Computed values

Task: estimate the mTASK result for a sheet of gamma-PdCl2 (P21/c) (1 layer).
Answer: calculated band gap 1.5 eV

Task: estimate the DFT-HSE06 result for cubic ScPt₄Au (F-43m).
Answer: calculated band gap 0.0 eV

Task: estimate the TASK result for SrLa2ZrO6 (R3).
Answer: hole mass (harmonic mean over directions) 2.140 m_e

Task: estimate the PET-OMAD-S (machine-learned potential) result for monoclinic TiTaSe₄ (C2/m).
Answer: formation energy -0.8 eV/atom

Task: estimate the DFT-PBEsol result for tetragonal CaRu₂As₂ (100) (I4/mmm) (8.3 Å film).
Answer: density of states within about 0.2 eV of the Fermi level 0.566 states/eV per atom

Task: estimate the DFT-PBEsol result for neutral antisite Ta on the Fe sublattice (Ta_{Fe}) in tetragonal Ta₂FeB₂ (P4/mbm) (30-atom cell).
Answer: density of states within about 0.4 eV of the Fermi level 0.451 states/eV per atom, spin polarisation near the Fermi level 29.38 %, net spin moment of the cell 7.513 μB and largest spin moment on one atom 1.522 μB

Q: What does rVV10 give for a 2D sheet of monoclinic Hf₂ZrS₂Se₄ (C2/m) (1 layer)?
A: The calculated band gap is 0.7 eV.

Task: estimate the DFT-r2SCAN result for a substitutional F impurity at the O site (F_{O}) (5-fold site) in Ruddlesden–Popper Li₂SrTa₂O₇ (I4/mmm) (1 in 14) (remark: doubtful).
Answer: net spin moment of the cell 0.250 μB and largest spin moment on one atom 0.037 μB